DFT results

formula	space group	system	functional	remark	result
PbBPO5	P3221	-	AM05	-	calculated minimum direct energy gap 4.579 eV
rhombohedral Cd1 Cl6 In2 Sr1	R3	on the lattice of CaIn2CdCl6	PET-OMAD-S (machine-learned potential)	-	Voigt–Reuss–Hill shear modulus 4.11 GPa; VRH Young's modulus 11.78 GPa; single-crystal elastic constant C11 51.04 GPa; single-crystal elastic constant C12 45.16 GPa; single-crystal elastic constant C13 28.40 GPa; single-crystal elastic constant C33 23.48 GPa
monoclinic Mo1 O6 Sn1 Zr1	Cm	-	rMS-RPBEl	doubtful: it includes the strain energy of another functional's geometry	ΔEf -1.99 eV per atom
Ca2Ir4InGe3	P-4m2	-	DFT (PBEsol)	-	near-Fermi-level density of states (DOS, window half-width ≈ 0.2 eV) 0.440 states/eV per atom